First-principles data

Q: What does r²SCAN give for a neutral H interstitial in Hf2RuRh (Fm-3m) (32-atom cell)?
A: The density of states within about 0.4 eV of the Fermi level is 0.674 states/eV per atom.

Task: estimate the r2SCAN+rVV10 result for Ir3Ni5Si8 (Cm).
Answer: density of states within about 0.4 eV of the Fermi level 0.211 states/eV per atom

Q: What does PBEsol give for magnesium incorporated on the lanthanum sublattice (MgLa) in rhombohedral LaCuO3 (substituted fraction x = 1/8)?
A: The density of states within about 0.4 eV of the Fermi level is 0.269 states/eV per atom.

Task: estimate the r²SCAN result for Co substituting for Rh in ScRh2NiB (P4/mmm) (1 in 12).
Answer: density of states within about 0.4 eV of the Fermi level 0.178 states/eV per atom

Q: What does LDA give for germanium incorporated on the phosphorus sublattice (GeP) in CaCuP (P63/mmc) (dopant: Ge, 12.5%) (remark: doubtful: the average over energy may be far from the value at the Fermi level itself, and can even change the other way)?
A: The density of states within about 0.4 eV of the Fermi level is 0.156 states/eV per atom.

Task: estimate the PBEsol result for a neutral titanium-on-zirconium antisite defect (TiZr) (site 3 of 4) in ordered Zr1.25Ti0.75N (Pmm2) (36 atoms/cell).
Answer: density of states within about 0.4 eV of the Fermi level 0.555 states/eV per atom

Q: What does PBEsol give for CaY3 (P-6m2)?
A: The density of states within about 0.4 eV of the Fermi level is 1.646 states/eV per atom.

Q: What does PBEsol give for bismuth incorporated on the antimony sublattice (BiSb) (site 5 of 5) in ordered GaAs0.375Sb0.625 (P1) (substituted fraction x = 1/10)?
A: The density of states within about 0.4 eV of the Fermi level is 0.056 states/eV per atom.